Computed values

orthorhombic TaNb2W5 (#65) / PET-MAD-S 1.6 (machine-learned potential) / E_form -0.05 eV/atom
tetragonal FeAu (#123) / PET-OMat-S (machine-learned potential) / E_form 0.16 eV/atom
triclinic C10H34N4Rb2O22P4 (#2) / rVV10 / E_form -0.98 eV/atom
TiRuFeGe (F-43m) / r²SCAN / E_form -0.50 eV/atom
tetragonal LiSr2AuO4 (#123) / LDA / E_form -2.25 eV/atom
hexagonal Zr3N (#182) / PBEsol / E_form -1.05 eV/atom
rhombohedral Hf2V3Fe (#166) / MACE-MPA-0 (machine-learned potential) / E_form -0.16 eV/atom
orthorhombic Ru3Ga2B2 (#65) / PBEsol / E_form -0.25 eV/atom
trigonal MgSnSeTe (#156) / rVV10 / E_form -0.54 eV/atom
monoclinic NiNb2Se6 (#12) / r²SCAN (remark: doubtful: it includes the strain energy of another functional's geometry) / E_form -0.78 eV/atom
orthorhombic Y2LuZn6Al6 (#69) / PBEsol / E_form -0.40 eV/atom
monoclinic Ba4AlInSn2Bi2 (#6) / PET-OMAD-S (machine-learned potential) / E_form -0.66 eV/atom
rhombohedral ZnIn2GeO6 (#146) / SevenNet-l3i5+D3(BJ) (machine-learned potential) / E_form -1.62 eV/atom
rhombohedral thallium hexafluoroantimonate (#166), C2/m starting geometry / LDA / E_form -2.34 eV/atom
Sc2Zn5Cd (Amm2) / r²SCAN / E_form -0.29 eV/atom
Al8P5Sb3 (Amm2) / LDA (remark: doubtful: it includes the strain energy of another functional's geometry) / E_form -0.37 eV/atom
TiSe3 (Cmcm) / r2SCAN+D3(BJ) / E_form -0.96 eV/atom
GaAl2C (R-3m) / vdW-DF3-opt2 (remark: doubtful: it includes the strain energy of another functional's geometry) / E_form -0.04 eV/atom
BaBi2Sc2O7 (R32) / PBEsol / E_form -2.39 eV/atom
rhombohedral BaIn2O4 (#166) / r2SCAN+D3(BJ) / E_form -2.09 eV/atom
Na2HI (P4/mmm) / r²SCAN / E_form -0.74 eV/atom
LuSiNO2 (Imma) / PBEsol / E_form -2.43 eV/atom
monoclinic Ag4CuNiSn2 (#6) / PET-OMat-S (machine-learned potential) / E_form 0.03 eV/atom
tetragonal CoPt2Ni3Si6 (#99) / LDA (remark: doubtful: it includes the strain energy of another functional's geometry) / E_form -0.54 eV/atom
monoclinic CoPt3GeSi3 (#6) / WC (remark: doubtful: it includes the strain energy of another functional's geometry) / E_form -0.64 eV/atom
Mg2Al3GaTe8 (C2) / LDA (remark: doubtful: it includes the strain energy of another functional's geometry) / E_form -0.49 eV/atom
orthorhombic Ag3SiTe4 (#31) / r²SCAN / E_form -0.09 eV/atom
Zn2Ge3 (C2/m) / TM (remark: doubtful: it includes the strain energy of another functional's geometry) / E_form 0.19 eV/atom
monoclinic K2HgSiSSe3 (#8) / MACE-MPA-0 (machine-learned potential) / E_form -0.74 eV/atom
tetragonal GaBSi4Sb2 (#82) / LAK (remark: doubtful: it includes the strain energy of another functional's geometry) / E_form 0.17 eV/atom
rhombohedral MoAg (#166) / r²SCAN / E_form 0.56 eV/atom
rhombohedral Be2Zn3S3Te2 (#160) / r²SCAN / E_form -0.70 eV/atom